## low cristobalite (O2Si), (001) face, 7.0 Å thin film
rev-vdW-DF2 results
VBM depth below vacuum: 8.26 eV
experimental value: O2Si (amorphous): ionisation energy = 9.4 eV